r2SCAN+rVV10+SOC run on SrMoNiP2 (space group I-4m2), neutral C interstitial defect, calculated in a cell of 25 atoms finished: electronic density of states near the Fermi level (within about 0.4 eV) = 0.435 states/eV per atom
PBEsol run on V3Cu(010) (space group Cmmm), 7.8 Å thin film finished: surface energy γ = 2.51 J m⁻²
rVV10 run on YFeF6 (space group C2/m), two-dimensional crystal, 2-layer finished: cleavage energy = -0.06 J m⁻²
PET-OMat-S (machine-learned potential) run on Sc2Ni6B (space group Fm-3m), substitutional Al impurity at the B site, substituted fraction x = 1/4 finished: substitutional energy = 1.27 eV
PBEsol run on Nb3WCN3(11-20) (space group P3m1), 7.3 Å thin film finished: electronic density of states near the Fermi level (within about 0.2 eV) = 0.564 states/eV per atom
HSE06 run on CaPtGa (space group P-6m2), neutral antisite Pt on the Ga sublattice, calculated in a cell of 36 atoms finished: electronic density of states near the Fermi level (within about 0.4 eV) = 0.434 states/eV per atom
SevenNet-l3i5 (machine-learned potential) run on CaAlAsO (space group P6_3mc) finished: isotropic shear modulus μ (Hill approximation) = 27.64 GPa, polycrystalline Young's modulus (Hill) = 71.10 GPa, elastic tensor component C11 = 110.7 GPa, elastic tensor component C12 = 50.33 GPa, elastic tensor component C13 = 30.48 GPa, elastic tensor component C33 = 72.49 GPa
r²SCAN run on CaGa2Ge (space group P4/mmm) finished: electronic density of states near the Fermi level (within about 0.4 eV) = 0.395 states/eV per atom
HSE06 run on CeTi2O6 (space group P-31m), (11-20) surface, 5.1 Å film finished: calculated smallest valence-to-conduction band gap at the same k-point = 3.575 eV; vs lab value: bulk CeTi2O6 (C2/m): band gap 2.7 eV
SCAN+rVV10 run on Ti3VC2P2 (space group P3m1), neutral antisite vanadium on the Ti sublattice (site 3 of 3), calculated in a cell of 32 atoms finished: electronic density of states near the Fermi level (within about 0.4 eV) = 0.413 states/eV per atom
PBEsol run on Na2ThF6 (space group P321), neutral H interstitial, 27-atom cell finished: M_tot per cell = 0.926 μB, maximum spin magnetic moment on a single atom = 0.248 μB
r2SCAN+rVV10 run on ZrSe3 (space group P2_1/m), substitutional Si impurity at the Se site (site 2 of 3), substituted fraction x = 1/24 finished: substitutional energy = 1.85 eV
HSE06 run on YRe4Si2(001) (space group P4_2/mnm), 8.2 Å thin film finished: work function = 4.57 eV
PBEsol run on Ga2Al3As3Sb2(010) (space group Imm2), 8.3 Å thin film finished: calculated smallest valence-to-conduction band gap at the same k-point = 0.835 eV
HSE12 run on ordered PdIn0.75Al0.25(110) (space group P4/mmm), 8.9 Å thin film finished: electronic density of states near the Fermi level (within about 0.2 eV) = 0.286 states/eV per atom
PBEsol run on PdNi2Sn4(110) (space group C2/m), 11.6 Å thin film finished: surface energy γ = 1.20 J m⁻²
HSE12s run on AgSn(101) (space group I4/m), 8.9 Å thin film finished: electronic density of states near the Fermi level (within about 0.2 eV) = 0.329 states/eV per atom
HSE06 run on Sr2Cu (space group C2/m) (remark: doubtful: it includes the strain energy of another functional's geometry) finished: E_form = -0.05 eV/atom
GAM run on Ga2AlN2P (space group Imm2) finished: directionally averaged hole effective mass (harmonic mean) = 0.483 m₀
HISS run on Ir2NiO6(001) (space group P4_2/mnm), 13.9 Å thin film finished: maximum spin magnetic moment on a single atom = 1.723 μB
MACE-MPA-0 (machine-learned potential) run on Au6Ag5Ge (space group C2/m) finished: isotropic shear modulus μ (Hill approximation) = 17.95 GPa, polycrystalline Young's modulus (Hill) = 50.80 GPa, Voigt-Reuss-Hill Poisson ratio ν_VRH = 0.415, polycrystalline longitudinal sound velocity = 3.000 km/s, speed of sound (shear waves, polycrystal) = 1.142 km/s, Debye temperature derived from elastic moduli = 147.1 K
LDA run on ordered Ga0.25Al0.75Sb (space group I-42m), neutral antisite Sb on the Ga sublattice, calculated in a cell of 32 atoms finished: calculated energy gap between occupied and unoccupied states = 0.000 eV
r²SCAN run on Ti2Ir3Rh3 (space group P-6m2), neutral missing Rh atom, calculated in a cell of 24 atoms finished: electronic density of states near the Fermi level (within about 0.4 eV) = 0.791 states/eV per atom
PBEsol run on perovskite CsCaH3 (space group Pm-3m), neutral missing Ca atom, calculated in a cell of 40 atoms finished: M_tot per cell = 2 μB, maximum spin magnetic moment on a single atom = 0.076 μB